DFT results

monoclinic ZrO2 [P21/c], Sr on Zr's site next to a vacancy of O, charge +1, spin 1/2, on the O site with 3 Zr at a mean 2.09 Å, about C1 symmetry, nucleus: O with 3 Zr at 2.10 to 2.19 Å, 1 O at 2.24 Å and 1 Sr at 2.40 Å, 2.24 Å from the atom with the most spin
functional: PBEsol on HSE06 geometries
remark: this charge is never the stable one
isotropic hyperfine parameter a for ¹⁷O: -22.0 MHz
axial component of the ¹⁷O hyperfine tensor, (A∥ − A_iso)/2: -34.5 MHz
¹⁷O quadrupolar coupling constant CQ: -2.75 MHz
site spin magnetisation (Voronoi-cell integration): 0.218 electrons

interstitially incorporated H close to where the Al2O3 film meets the 4H-SiC(0001) substrate, 0.4 Å into the amorphous Al2O3 from interface 2, the C face, (000-1), of 4H-SiC against Al2O3, bonded to 1 C at charge +1, bonded to 1 C at charge -1, Fermi level at the VBM of 4H-SiC, against H2 molecules
functional: HSE06
remark: one site in one model; not checked against measurements
E_f (q = +1): -1.39 eV

N2O* → N2* + O* on Cp-precovered Mo(110) (2.3 Cp/nm²), lateral cell area: 1.75 nm²
functional: harmonic transition-state theory on optB88-vdW//rev-vdW-DF2
remark: the same calculation in rev-vdW-DF2 missed its lab check on clean surfaces' barriers; an adsorbed state may be short-lived; it may split as it lands
base-10 logarithm of the forward reaction rate constant in s⁻¹ at 200 °C: 13.0
base-10 logarithm of the forward reaction rate constant in s⁻¹ at 300 °C: 13.1
base-10 logarithm of the forward reaction rate constant in s⁻¹ at 400 °C: 13.1

hydroxylated α-cristobalite SiO2(101) with 4.9 single silanols per nm², reaction O-VCl3* + H2O → O-VCl2(OH)* + HCl (co-reactant's ligand exchange; following O-H* + VCl4 → O-VCl3* + HCl; the grafted V is bonded to one O and one OH of the surface), lateral cell area of 1.63 nm²
functional: r2SCAN+rVV10
TS distance between the V and O atoms that become bonded: 1.80 angstrom
TS distance between the H and O atoms that become bonded: 0.99 angstrom
TS distance between the H and Cl atoms that become bonded: 1.37 angstrom
TS bond length of the shorter of the two O–H bonds that are cleaved: 1.51 angstrom
transition-state interatomic distance of the O–H bond broken in the reaction, larger of two values: 1.63 angstrom
TS bond length of the V–Cl bond that is cleaved: 3.23 angstrom

clean InAs(001) beta2(2x4), reaction SiH4(g) → SiH3* + H* (dissociative adsorption) at the two atoms of one dimer (bare As and bare As), topmost dimer, cell area 2.96 nm²
functional: r2SCAN+rVV10
TS distance between the Si and As atoms that become bonded: 2.47 angstrom
TS distance between the H and As atoms that become bonded: 1.82 angstrom
TS bond length of the Si–H bond that is cleaved: 1.83 angstrom
lower-bound estimate of the transition structure's imaginary frequency: 418 1/cm

cleavage of the W–O bond by aqueous F⁻ in the WO2(OH)-OWO2OH cluster model of WO3, plus 2 explicit H2O, etchant conc. 1 M, route beginning with attachment of the incoming group to the metal
functional: LC-ωPBE-D3(BJ)/SMD//B3LYP-D4
remark: this method missed its lab check; the metal has fewer neighbors than in many solids, so may react far more easily than its film; the metal may hold too few waters; ωB97M-V's barriers on metals are below measured ones; forms with a further bridge, which can be much lower, were left out
Δ‡G at 25 °C (greatest increase from the reactants or any preceding local minimum): 35.4 kJ mol⁻¹
log10 of the pseudo-first-order Eyring rate constant per bond in s⁻¹ at 25 °C and 1 mol/L etchant: 6.6

bare ruthenium (0001) substrate, band of the rock of CH3 bonded to Si (mixed with the rock of CH3 bonded to Ru and Si; one mode per cell) at the reacting site after the step SiHMe3 → SiMe3* + H*, A_cell = 1.0 nm²
functional: r2SCAN+rVV10
remark: the product may have lower forms
relative weight of the specified vibration in the band: 62 %

ferroelectric orthorhombic hafnium dioxide, substitutional tungsten impurity at the hafnium site (W_Hf), charge -1, spin 3/2, about C1 symmetry, nucleus: Hf with 7 O at 2.05 to 2.22 Å, 3.4 Å from the atom with the most spin
functional: DD-PBE0 on HSE06 geometries
remark: hardly checked against measurements for such a metal; the electron may be partly the host's own; the isotropic part lacks core polarization
¹⁷⁷Hf Fermi contact hyperfine interaction: 9.17 MHz
¹⁷⁷Hf dipolar HFC A_dip (A∥ = A_iso + 2A_dip): -0.22 MHz